Within r2SCAN+rVV10 with HSE06 band edges, a CuGaSe$_2$(101)/Ba$_2$ZnN$_2$(110) heterostructure is found to have a valence band offset (CuGaSe$_2$ relative to Ba$_2$ZnN$_2$) of 0.31 eV and a conduction band offset (CuGaSe$_2$ relative to Ba$_2$ZnN$_2$) of 0.49 eV.

Cm InGa3N4(010) [wurtzite (11-20)] on R-3 La4Ti3O12(10-14) was studied in r2SCAN+rVV10 with HSE06 band edges, where its valence band offset (InGa$_3$N$_4$ relative to La$_4$Ti$_3$O$_{12}$) equals 2.18 eV and its conduction band offset (InGa$_3$N$_4$ relative to La$_4$Ti$_3$O$_{12}$) equals -0.12 eV.

Within r2SCAN+rVV10 with HSE06 band edges, a CaSnF$_6$(01$\bar{1}$2)/AgAlS$_2$(110) heterostructure is found to have a valence band offset (CaSnF$_6$ relative to AgAlS$_2$) of -5.20 eV and a conduction band offset (CaSnF$_6$ relative to AgAlS$_2$) of -0.42 eV.

a Rb$_2$S(111)/orthorhombic BaTiO$_3$(100) heterostructure was studied in r2SCAN+rVV10 with HSE06 band edges, where its valence band offset (Rb$_2$S relative to BaTiO$_3$) equals 1.49 eV and its conduction band offset (Rb$_2$S relative to BaTiO$_3$) equals 0.93 eV.

Within r2SCAN+rVV10 with HSE06 band edges, Pnma LaYO3(110) on R-3m Ba3V2O8(0001) is found to have a valence band offset (LaYO$_3$ relative to Ba$_3$V$_2$O$_8$) of 1.65 eV and a conduction band offset (LaYO$_3$ relative to Ba$_3$V$_2$O$_8$) of 2.66 eV.

Within r2SCAN+rVV10 with HSE06 band edges, a Bi$_{12}$GeO$_{20}$(110)/AlInP$_2$(112) [zincblende (110)] heterostructure is found to have a valence band offset (Bi$_{12}$GeO$_{20}$ relative to AlInP$_2$) of -0.99 eV.

a triclinic HfZrO$_4$(001) [baddeleyite (001)]/CaCO$_3$(10$\bar{1}$4) heterostructure was studied in r2SCAN+rVV10 with HSE06 band edges, where its valence band offset (HfZrO$_4$ relative to CaCO$_3$) equals -0.24 eV and its conduction band offset (HfZrO$_4$ relative to CaCO$_3$) equals -2.00 eV.

Within r2SCAN+rVV10 with dielectric-dependent hybrid r2SCAN band edges, a SrTiO$_3$(100)/GaAs(100) heterostructure, fit 2 (remark: this method missed its lab check) is found to have a valence band offset (SrTiO$_3$ relative to GaAs) of -2.84 eV and a conduction band offset (SrTiO$_3$ relative to GaAs) of -0.47 eV. Measurements on the interface of GaAs with SrTiO3 find a valence band offset of 2.5 eV (GaAs's edge is the higher, film, oxide grown by MBE, XPS) and a conduction band offset of 0.6 eV (in size, film, MBE oxide, XPS).